{"compound": "V3CrB2", "space_group": "Fmm2", "method": "HSE06", "remark": "doubtful: the cell and its end members may not have kept one structure", "mixing energy relative to Cr2B and V2B in the I4/mcm structure [meV per atom]": -0.614}